Simulation summary

Task: estimate the SOGGA result for Sn4NiPd (No. 123) (+0.75% uniaxial strain along [001]).
Answer: density of states within about 0.2 eV of the Fermi energy 0.400 states/eV per atom, energy relative to the unstrained structure 0.333 meV per atom and uniaxial stress (+ tensile, − compressive) 0.816 GPa